Simulation summary

Within rev-vdW-DF2, the reaction TiCp2* + H* → Ti(Cp)* + CpH* on Si-terminated C54-TiSi2(111) (remark: the saddle is only one stage's, and another may be higher; DFT didn't follow the whole path) is found to have a breaking Ti-C bond distance at the TS of 2.51 angstrom, a C-H bond length in the transition state (forming bond) of 1.10 angstrom, an absolute value of the transition-state imaginary frequency, frozen slab of 66 cm^-1, a Bader charge on the adsorbate in the transition state (net) of 0.20 e and an E_ZPE(TS) − E_ZPE(IS) of 0.05 eV.
the reaction Ti(cyclo[CCHCHCHCH])(Cp)* → Ti(Cp)* + cyclo[CCHCHCHCH]* on Si-terminated TiSi(210) (axes b < c < a) was studied in rev-vdW-DF2, where its breaking Ti-C bond distance at the TS equals 3.16 angstrom, its absolute value of the transition-state imaginary frequency, frozen slab equals 69 cm^-1, its Bader charge on the adsorbate in the transition state (net) equals -0.74 e and its E_ZPE(TS) − E_ZPE(IS) equals 0.00 eV.
Within rev-vdW-DF2, the reaction Ti(CH3)F3* + H* → TiF3* + CH4* on Al-terminated Al3Ti(110) is found to have a breaking Ti-C bond distance at the TS of 2.25 angstrom, a C-H bond length in the transition state (forming bond) of 1.51 angstrom, an absolute value of the transition-state imaginary frequency, frozen slab of 907 cm^-1, a Bader charge on the adsorbate in the transition state (net) of -1.75 e and an E_ZPE(TS) − E_ZPE(IS) of -0.02 eV.
Within rev-vdW-DF2, the reaction Ti(CH3)(NH)Cl3* → Ti(NH)Cl3* + CH3* on N/Ti-terminated TiN(100) is found to have a breaking Ti-C bond distance at the TS of 3.70 angstrom, an absolute value of the transition-state imaginary frequency, frozen slab of 135 cm^-1, a Bader charge on the adsorbate in the transition state (net) of -1.37 e and an E_ZPE(TS) − E_ZPE(IS) of 0.00 eV.